First-principles data

crystal, space group, lab value, method, result
Ba3Lu2O6, "I4/mmm, #139", -, r²SCAN, density 7.20 g/cm³; cohesive energy 6.16 eV/atom
FePO4, "C2, #5", "FePO4 (α, P3121): density = 3.05 g/cm³", r²SCAN, density 2.26 g/cm³; energy above competing phases 32 meV/atom; cohesive energy 5.32 eV/atom
Li3AsSe4, "I-42m, #121", -, r²SCANh, magnetic moment 0.00 μB per atom
K2NiSb2, "Cmcm, #63", -, r²SCAN, density 4.04 g/cm³; cohesive energy 2.73 eV/atom